Simulation summary

an O vacancy near the interface of amorphous Al2O3 on bixbyite In2O3(001), 1.9 Å into the amorphous Al2O3 from interface 1, at a site bonded to 3 Al
functional: HSE06
remark: one site in one model; shallow levels aren't counted; includes a wider rearrangement of the stack; a lower structure may be missing
stable charge state across the band gap of bixbyite In$_2$O$_3$: 2 e